Computed values

We ran vdW-DF-cx on the (110) surface of rock-salt InAs (Fm-3m) (4.0 Å film) (remark: doubtful: it includes the strain energy of another functional's geometry) and found that its specific surface energy is 0.64 J/m^2. Measurements on InAs (F-43m) find a surface energy of 0.43 J/m² (single crystal, (110) face, indentation).
We ran TM on the (100) facet of orthorhombic Li<sub>4</sub>CuNBr<sub>2</sub> (Immm, orthorhombic) (9.1 Å thin film) (remark: doubtful: it includes the strain energy of another functional's geometry) and found that its specific surface energy is 0.88 J/m^2.
When the (100) surface of K2PtH4 (P42/mnm) (13.9 Å film) is calculated with DFT-LDA (remark: doubtful: it includes the strain energy of another functional's geometry), the specific surface energy is 0.27 J/m^2.
We ran r2SCAN+rVV10 on the (11-20) facet of rhombohedral ScMoO<sub>2</sub> (R-3m, rhombohedral) (4.5 Å thin film) (remark: doubtful: a missing or small moment may come from starting with too little spin, or none) and found that its specific surface energy is 1.11 J/m^2.
We ran r²SCAN on the (100) surface of MgZrN2 (Pnma) (9.6 Å film) and found that its specific surface energy is 1.54 J/m^2.
We ran MACE-MPA-0 (machine-learned potential) on the (100) facet of tetragonal CeCuOTe (P4/nmm, tetragonal) (12.1 Å thin film) and found that its specific surface energy is 0.57 J/m^2.
We ran SevenNet-0 (machine-learned potential) on the (110) facet of tetragonal V<sub>2</sub>WRh (P4/mmm, tetragonal) (4.3 Å thin film) and found that its specific surface energy is 2.65 J/m^2.
When the (001) facet of cubic AuBiAs (P2<sub>1</sub>3, cubic) (9.8 Å thin film) is calculated with BLYP (remark: doubtful: it includes the strain energy of another functional's geometry), the specific surface energy is 0.12 J/m^2.